a-HfO2 with an OH site density of 6.7 sites/nm², reaction O-H* + GaCl3 → O-GaCl2* + HCl at a full inhibitor layer of (dimethylamino)trimethylsilane (bound by SiMe3(NMe2) + H* → SiC3H9* + C2H7N; 2.5 per nm²), in-plane cell area 1.19 nm², pressure of the gas 10 Pa
functional: transition-state theory on ωB97M-V//r²SCAN+rVV10
remark: not checked against measurements; from a constrained structure, not a true saddle; one patch of a glass that a learned potential made; the top may be a constrained point on the way into the layer; with estimated vibrations
log10 of the net rate per site in s⁻¹ at 150 °C, ignoring competing reactions: -6.3
log10 of the net rate per site in s⁻¹ at 250 °C, ignoring competing reactions: -2.6
log10 of the net rate per site in s⁻¹ at 350 °C, ignoring competing reactions: -0.1

NH2/NH-terminated amorphous Si3N4 (4.3 NH2/nm², 4.3 NH/nm²), reaction C4H11O3Si* + H2O → Si(nBu)(OH)3 + OH* at a full inhibitor layer of butyltrihydroxysilane (bound by Si(nBu)(OH)3 + NH2* → SiC4H11O3* + NH3; 3.4 per nm²), in-plane cell area 1.16 nm², pressure of the gas 10 Pa
functional: transition-state theory on optB88-vdW//r²SCAN+rVV10
remark: r2SCAN+rVV10 missed its lab check on layers' densities and losses; its edge-sharing tetrahedra may be unusually reactive; one patch of a glass that a learned potential made; the slab has a lower form
log10 of the net rate per site in s⁻¹ at 150 °C, ignoring competing reactions: -14.9
log10 of the net rate per site in s⁻¹ at 250 °C, ignoring competing reactions: -12.1
log10 of the net rate per site in s⁻¹ at 350 °C, ignoring competing reactions: -10.2
log10 of the net rate per site in s⁻¹ at 450 °C, ignoring competing reactions: -8.8

bare Cu(111) slab, reaction SiH3(NSi2H6) → SiH2(NSi2H6)* + H* at a full inhibitor layer of butanethiol (bound by BuSH → C4H9S* + ½ H2; 6.1 per nm²), less one molecule per cell,, in-plane cell area 1.48 nm², pressure of the gas 10 Pa
functional: transition-state theory on optB88-vdW//r²SCAN+rVV10
remark: not checked against measurements; assumes that the H is carried off; from a constrained structure, not a true saddle; the top may be a constrained point on the way into the layer; with estimated vibrations
log10 of the net rate per site in s⁻¹ at 150 °C, ignoring competing reactions: -8.5
log10 of the net rate per site in s⁻¹ at 250 °C, ignoring competing reactions: -7.3
log10 of the net rate per site in s⁻¹ at 350 °C, ignoring competing reactions: -6.4

hydrogen-terminated silicon (110) surface with one H atom on each topmost Si, reaction RuCp2 → Ru(C5H5)* + C5H5* (opening one of the surface's Si-Si bonds; RuCp2 = bis(cyclopentadienyl)ruthenium), in-plane cell area 1.25 nm², pressure of the gas 10 Pa
functional: transition-state theory on optB88-vdW//r²SCAN+rVV10
remark: r2SCAN+rVV10 missed its lab check on sticking probabilities; from a constrained structure, not a true saddle; with estimated vibrations
log10 of the rate constant from the adsorbed state in s⁻¹ at 250 °C: -17.0

native oxide of molybdenum, modeled as amorphous MoO3 with 4.1 OH per nm², bis(ethylcyclopentadienyl)ruthenium adsorbed on a full inhibitor layer of aniline (bound by aniline + OH* → C6H6N* + H2O; 2.7 per nm²), supercell area of 1.46 nm²
functional: HSE06-D3(BJ)//r²SCAN+rVV10
remark: not checked against measurements; one patch of a glass that a learned potential made
molecular ΔE_ads (negative for binding): -1.04 eV

bare Ru(0001) slab, (tert-butylimido)tris(dimethylamido)tantalum adsorbed on a full inhibitor layer of butanethiol (bound by BuSH → C4H9S* + ½ H2; 5.7 per nm²), less one molecule per cell,, supercell area of 1.57 nm²
functional: rev-vdW-DF2//r²SCAN+rVV10
remark: not checked against measurements
molecular ΔE_ads (negative for binding): -0.67 eV

TiN(111), with a full layer of O in the places of the next N, and H on one O in three, carrying the product of O-H* + Mo(MeCp)(CO)2(NO) → O-Mo(CO)2(NO)* + MeCpH, reaction Mo(CO)2(NO)* + H2 → Mo(CO)(NO)(H2)* + CO, supercell area of 0.93 nm²
functional: r²SCAN+rVV10
d_TS(Mo–H) of the bond formed in the reaction: 1.83 Å
Mo–C separation at the saddle point for the bond that breaks: 2.77 Å
lower bound on the imaginary frequency of the transition state: 116 cm-1
zero-point energy of the transition state less that of the separated reactants: 0.12 eV

amorphous Al2O3 with 7.2 OH per nm², GaCl3 adsorbed on a full inhibitor layer of (dimethylamino)trimethylsilane (bound by SiMe3(NMe2) + H* → SiC3H9* + C2H7N; 2.7 per nm²), less one molecule per cell,, 1.11 nm² cell
functional: transition-state theory on r²SCAN+rVV10
remark: not checked against measurements; one patch of a glass that a learned potential made; the slab has a lower form; with estimated vibrations
base-10 logarithm of the rate constant for desorption of the intact molecule in s⁻¹ at 150 °C: -7.3
base-10 logarithm of the rate constant for desorption of the intact molecule in s⁻¹ at 250 °C: -2.4
base-10 logarithm of the rate constant for desorption of the intact molecule in s⁻¹ at 350 °C: 0.9

amorphous WO3 with 4.1 OH per nm² (a model of tungsten's native oxide), carrying the product of O-H* + Mo(NMe2)4 → O-Mo(NMe2)3* + HNMe2, H2 adsorbed, supercell area of 1.46 nm²
functional: transition-state theory on r²SCAN+rVV10
remark: not checked against measurements; one patch of a glass that a learned potential made; the precursor's own reaction is doubtful
log10 of the frequency factor for molecular desorption in s⁻¹ at 250 °C: 12.6
base-10 logarithm of the rate constant for desorption of the intact molecule in s⁻¹ at 150 °C: 12.6
base-10 logarithm of the rate constant for desorption of the intact molecule in s⁻¹ at 250 °C: 12.6
base-10 logarithm of the rate constant for desorption of the intact molecule in s⁻¹ at 350 °C: 12.6
base-10 logarithm of the rate constant for desorption of the intact molecule in s⁻¹ at 450 °C: 12.6

OH-terminated wurtzite ZnO(0001) with a bridging hydroxyl density of 5.6 nm⁻², HfCl4 adsorbed on a full inhibitor layer of aniline (bound by aniline + OH* → C6H6N* + H2O; 4.9 per nm²), less one molecule per cell,, supercell area of 1.44 nm²
functional: rev-vdW-DF2//r²SCAN+rVV10
remark: not checked against measurements; the polar slab has an unscreened field
molecular ΔE_ads (negative for binding): -0.48 eV

methylated amorphous SiO2 (a model of SiOCH), with 2.8 Si-CH3 and 1.4 OH per nm², bis(cyclopentadienyl)nickel adsorbed, 1.45 nm² cell, gas at 10 Pa
functional: transition-state theory on ωB97M-V//r²SCAN+rVV10
remark: not checked against measurements; one patch of a glass that a learned potential made; the slab may have a lower form
log10(equilibrium coverage) of the molecularly adsorbed species at 250 °C, as a fraction of sites and with reactions neglected: -6.7

bare W(110) slab, H2 adsorbed on a full inhibitor layer of trimethoxy(phenyl)silane (bound by SiPh(OMe)3 → SiC9H13O3* + ½ H2; 1.3 per nm²), in-plane cell area 1.48 nm², pressure of the gas 10 Pa
functional: transition-state theory on rev-vdW-DF2//r²SCAN+rVV10
remark: r2SCAN+rVV10 missed its lab check on layers' densities and losses; some of the layer's molecules broke further as it was packed
log10(equilibrium coverage) of the molecularly adsorbed species at 250 °C, as a fraction of sites and with reactions neglected: -7.7